First-principles data

Compound; Space group; Method; Wavelength (dip in reflectance) [nm]; Reflectance (dip in reflectance) [%]
La8P3Te4Se; R-3m; r2SCAN+rVV10; 720; 10
Sr2IrCuIn4 intermetallic; Amm2; DFT (r2SCAN); 560; 48
Sr2LaRh4Sn3 intermetallic; P-4m2; DFT (r2SCAN); 650; 44
ZrSbS4; C2/m; r2SCAN+rVV10; 420; 22
BaCu4SbAs2; P4/mmm; DFT (r2SCAN); 470; 25
SrIrCu2 intermetallic; R3m; DFT (r2SCAN); 600; 46
Hf3Ni2PtZn3 intermetallic; P-62m; DFT (r2SCAN); 690; 37
La5SbS4; Immm; r2SCAN+rVV10; 560; 18
GaAl8 intermetallic; I4/mmm; DFT (r2SCAN); 740; 81
Mg12AgIn3 intermetallic; P4/mmm; DFT (r2SCAN); 510; 80
Sr2Ni5Zn12; R-3m; DFT (r2SCAN); 510; 52
Y2InP; R-3m; r2SCAN+rVV10; 650; 40
Ba2NdIrO6; Fm-3m; DFT (r2SCAN); 400; 9
zinc gallium tin antimonide (ZnGaSnSb3); Imm2; r2SCAN+rVV10; 580; 40
Sr2ZnIn intermetallic; P4/mmm; DFT (r2SCAN); 670; 58
lanthanum silver silicide (La3Ag4Si4); Immm; DFT (r2SCAN); 740; 42
Sc5Mg2 intermetallic; I4/mmm; DFT (r2SCAN); 450; 46
tantalum antimonide (TaSb2); I4/mcm; DFT (r2SCAN); 410; 48
Ti3Ir2Ga3 intermetallic; P-62m; DFT (r2SCAN); 420; 50
KPb(CO3)2; C2/c; DFT (r2SCAN); 640; 4
CaMg3 intermetallic; Fm-3m; DFT (r2SCAN); 390; 66
Sr2Rh3CuGa4 intermetallic; P-4m2; DFT (r2SCAN); 500; 53
ThGeS; I4/mmm; DFT (r2SCAN); 470; 37
Sr3IrGe3; Cmcm; DFT (r2SCAN); 420; 38
Sr2FeGeO6; Fm-3m; r2SCAN+U; 660; 6
MoPdPt intermetallic; Pmmm; DFT (r2SCAN); 630; 59
Zr2Zn3Al; Pmm2; DFT (r2SCAN); 400; 38
ScCu4Zn8; I4/mmm; DFT (r2SCAN); 480; 49
CuAg3Au4; I4/mmm; DFT (r2SCAN); 440; 43
TiPt8; I4/mmm; DFT (r2SCAN); 600; 64
Ni3PdAl4 intermetallic; P4/mmm; DFT (r2SCAN); 580; 29
PdAsTe4; P2/m; r2SCAN+rVV10; 520; 55